Within r²SCAN (VASP, relaxed, cutoff ev: 450), the B-on-Si defect in atomic layer 4 (site 4, next to 4 Si atoms) of the Si/amorphous Ti0.50Si0.50 junction, sample 14 is found to have a ΔE_seg (bulk reference) of -0.56 eV, an electron Schottky barrier shift Δφ_Bn of 0.518 eV and an extra volume due to the impurity atom of -11.3 Å³.
Within the mean of r²SCAN and BEEF-vdW, oxygen on Re(0001) at +0.5% strain is found to have an E_ads(O) at 1/4 ML of -3.59 eV, a differential O adsorption energy from 1/4 to 1/2 ML of -3.46 eV, a ΔE_ads(O, 1/2 → 1 ML) of -3.01 eV, a work function change at 1/4 ML of 0.13 eV, a perpendicular O–substrate stretch at θ = 1/4 ML of 532 cm⁻¹ and an energy of surface–subsurface layer interchange in the presence of chemisorbed O of 0.00 eV per atom.